Calculations on the reaction Co(Me-amd)2(g) + 2 SiH4(g) → CoSi2(s) + C2H4(g) + C2H2(g) + 4 HCN(g) + 8 H2(g) (Me-amd: N,N'-dimethylacetamidinate) with rev-vdW-DF2 (remark: this method missed its lab check, putting depositions too far uphill) yield a ΔE_elec of reaction of 7.26 eV, a reaction free energy at 200 °C with each gas at 1 bar of -1.05 eV, a reaction free energy at 300 °C with each gas at 1 bar of -2.48 eV and a reaction free energy at 400 °C with each gas at 1 bar of -3.93 eV.
Calculations on the reaction Ta(N(CH3)2)5(g) + 6 NH3(g) → TaN(s) + 10 HCN(g) + 19 H2(g) with optB88-vdW//rev-vdW-DF2 (remark: this method missed its lab check, putting depositions too far uphill) yield a ΔE_elec of reaction of 21.04 eV, a reaction free energy at 200 °C with each gas at 1 bar of 2.44 eV, a reaction free energy at 300 °C with each gas at 1 bar of -0.51 eV and a reaction free energy at 400 °C with each gas at 1 bar of -3.50 eV.
Calculations on the reaction W(CO)6(g) + 2 (CH3)2NNH2(g) → W(s) + 3 CH3NCH2(g) + 3 CO2(g) + HCN(g) with optB88-vdW//rev-vdW-DF2 (remark: this method missed its lab check, putting depositions too far uphill) yield a ΔE_elec of reaction of 0.28 eV, a reaction free energy at 200 °C with each gas at 1 bar of -2.65 eV, a reaction free energy at 300 °C with each gas at 1 bar of -3.20 eV and a reaction free energy at 400 °C with each gas at 1 bar of -3.75 eV.
With optB88-vdW//rev-vdW-DF2, we obtain for the reaction Ir(MeCp)(chd)(g) + 9/2 CH3OH(g) → Ir(s) + 6 C2H4(g) + 9/2 HCHO(g) (chd: 1,3-cyclohexadiene) (remark: this method missed its lab check, putting depositions too far uphill) a ΔE_elec of reaction of 5.32 eV, a reaction free energy at 200 °C with each gas at 1 bar of 0.61 eV, a reaction free energy at 300 °C with each gas at 1 bar of -0.22 eV and a reaction free energy at 400 °C with each gas at 1 bar of -1.04 eV.
With rev-vdW-DF2, we obtain for the reaction NiCp2(g) + 5/16 (CH3)3CNH2(g) → Ni(s) + 35/16 CpH(g) + 5/16 HCN(g) (remark: this method missed its lab check, putting depositions too far uphill) a ΔE_elec of reaction of 0.40 eV, a reaction free energy at 200 °C with each gas at 1 bar of -0.57 eV, a reaction free energy at 300 °C with each gas at 1 bar of -0.75 eV and a reaction free energy at 400 °C with each gas at 1 bar of -0.93 eV.
With RPBE//rev-vdW-DF2, we obtain for the reaction Ti(C6H6)2(g) + NH3(g) → TiN(s) + 2 C6H6(g) + 3/2 H2(g) (remark: this method missed its lab check, putting depositions too far uphill) a ΔE_elec of reaction of -2.68 eV, a reaction free energy at 200 °C with each gas at 1 bar of -3.74 eV, a reaction free energy at 300 °C with each gas at 1 bar of -3.90 eV and a reaction free energy at 400 °C with each gas at 1 bar of -4.06 eV.
With r2SCAN+rVV10//rev-vdW-DF2, we obtain for the reaction Ru(hfac)2(CO)2(g) + 18 H2O(g) → Ru(s) + 12 CO2(g) + 13 H2(g) + 12 HF(g) (hfac: hexafluoroacetylacetonate) (remark: this method missed its lab check, putting depositions too far uphill) a ΔE_elec of reaction of 2.87 eV, a reaction free energy at 200 °C with each gas at 1 bar of -11.00 eV, a reaction free energy at 300 °C with each gas at 1 bar of -13.29 eV and a reaction free energy at 400 °C with each gas at 1 bar of -15.63 eV.
Calculations on the reaction Ru(tmm)(CO)3(g) + 6 AlH3(N(CH3)3)(g) → RuAl6(s) + 6 N(CH3)3(g) + 4/3 CH3CHCH2(g) + 3 CO(g) + 8 H2(g) (tmm: trimethylenemethane) with optB88-vdW//rev-vdW-DF2 (remark: this method missed its lab check, putting depositions too far uphill) yield a ΔE_elec of reaction of 0.71 eV, a reaction free energy at 200 °C with each gas at 1 bar of -6.58 eV, a reaction free energy at 300 °C with each gas at 1 bar of -8.02 eV and a reaction free energy at 400 °C with each gas at 1 bar of -9.46 eV.
Calculations on the reaction MoO2Br2(g) + 5/3 BH3(g) → Mo(s) + 2/3 BBr3(g) + BH2OH(g) + H2O(g) with rev-vdW-DF2 (remark: this method missed its lab check, putting depositions too far uphill) yield a ΔE_elec of reaction of -2.20 eV, a reaction free energy at 200 °C with each gas at 1 bar of -1.89 eV, a reaction free energy at 300 °C with each gas at 1 bar of -1.88 eV and a reaction free energy at 400 °C with each gas at 1 bar of -1.86 eV.
Calculations on the reaction Ti(C6H6)2(g) + 3/2 SiH3Cl(g) → TiSi(s) + 2 C6H6(g) + 1/2 SiHCl3(g) + 2 H2(g) with r2SCAN+rVV10//rev-vdW-DF2 (remark: this method missed its lab check, putting depositions too far uphill) yield a ΔE_elec of reaction of -1.69 eV, a reaction free energy at 200 °C with each gas at 1 bar of -2.77 eV, a reaction free energy at 300 °C with each gas at 1 bar of -2.99 eV and a reaction free energy at 400 °C with each gas at 1 bar of -3.20 eV.
With RPBE//rev-vdW-DF2, we obtain for the reaction Rh(C2H4)2Cp(g) + 1/2 CH3OH(g) → Rh(s) + CpH(g) + 2 C2H4(g) + 1/2 HCHO(g) (remark: this method missed its lab check, putting depositions too far uphill) a ΔE_elec of reaction of 0.54 eV, a reaction free energy at 200 °C with each gas at 1 bar of -1.12 eV, a reaction free energy at 300 °C with each gas at 1 bar of -1.43 eV and a reaction free energy at 400 °C with each gas at 1 bar of -1.73 eV.
With r2SCAN+rVV10//rev-vdW-DF2, we obtain for the reaction 19/13 ZrAl3(s) + ZrCpCl3(g) → 11/13 Al4C3(s) + AlCl3(s) + 32/13 ZrC(s) + 5/2 H2(g) (remark: this method missed its lab check, putting depositions too far uphill) a ΔE_elec of reaction of -2.83 eV, a reaction free energy at 200 °C with each gas at 1 bar of -3.67 eV, a reaction free energy at 300 °C with each gas at 1 bar of -3.71 eV and a reaction free energy at 400 °C with each gas at 1 bar of -3.77 eV.
With r2SCAN+rVV10//rev-vdW-DF2, we obtain for the reaction Hf(N(CH3)2)4(g) + SiH2Cl2(g) → HfSi(s) + 4 CH3NCH2(g) + 2 H2(g) + 2 HCl(g) (remark: this method missed its lab check, putting depositions too far uphill) a ΔE_elec of reaction of 7.07 eV, a reaction free energy at 200 °C with each gas at 1 bar of 2.50 eV, a reaction free energy at 300 °C with each gas at 1 bar of 1.69 eV and a reaction free energy at 400 °C with each gas at 1 bar of 0.88 eV.
With RPBE//rev-vdW-DF2, we obtain for the reaction 5 MoCl5(g) + 3 SiCl4(g) + 37/2 H2(g) → Mo5Si3(s) + 37 HCl(g) (remark: this method missed its lab check, putting depositions too far uphill) a ΔE_elec of reaction of 7.61 eV, a reaction free energy at 200 °C with each gas at 1 bar of 0.22 eV, a reaction free energy at 300 °C with each gas at 1 bar of -1.34 eV and a reaction free energy at 400 °C with each gas at 1 bar of -2.86 eV.
Calculations on the reaction 103/5 CuAl(s) + Cu(hfac)(vtms)(g) → 12/5 Cu9Al4(s) + 2/3 Al2O3(s) + 23/12 Al4C3(s) + 2 AlF3(s) + SiC(s) + 13/4 CH4(g) (hfac: hexafluoroacetylacetonate, vtms: vinyltrimethylsilane, SiC5H12) with RPBE//rev-vdW-DF2 (remark: this method missed its lab check, putting depositions too far uphill) yield a ΔE_elec of reaction of -21.01 eV, a reaction free energy at 200 °C with each gas at 1 bar of -21.59 eV, a reaction free energy at 300 °C with each gas at 1 bar of -21.64 eV and a reaction free energy at 400 °C with each gas at 1 bar of -21.70 eV.
With RPBE//rev-vdW-DF2, we obtain for the reaction ZrCl4(g) + Si2Cl6(g) + 5 H2(g) → ZrSi2(s) + 10 HCl(g) (remark: this method missed its lab check, putting depositions too far uphill) a ΔE_elec of reaction of 7.62 eV, a reaction free energy at 200 °C with each gas at 1 bar of 5.53 eV, a reaction free energy at 300 °C with each gas at 1 bar of 5.10 eV and a reaction free energy at 400 °C with each gas at 1 bar of 4.67 eV.